Simulation summary

| crystal | functional | remark | adsorption energy at the step's foot, from the free atom (negative if bound) [eV] |
|---|---|---|---|
| a single Cu adatom at an A step (with a square microfacet) of Au(111) | PBEsol | the same calculation in r2SCAN+rVV10 missed its lab check on metal adatoms | -3.728 |